{"compound": "Nb2WCo9", "space_group": "P4/mmm", "system": "Mo substituting for Nb, 1 in 8", "method": "DFT-PBEsol", "substitution energy [eV]": 0.60}
{"compound": "TlP5", "space_group": "#26", "system": "substitutional silicon on the phosphorus site (SiP) (site 4 of 8), substitution level 1/20", "method": "DFT-HSE06", "remark": "doubtful: it includes the strain energy of another functional's geometry", "substitution energy [eV]": 1.22}